Task: estimate the r²SCAN+D3(BJ)-ATM result for a neutral missing Sc atom (VSc) (14-fold site) in Sc3Rh7P4 (C2/m) (28-atom cell).
Answer: electronic density of states near the Fermi level (within about 0.4 eV) 0.479 states/eV per atom

Task: estimate the r2SCAN result for ScHf2Al9 (P4/mmm).
Answer: electronic density of states near the Fermi level (within about 0.4 eV) 0.347 states/eV per atom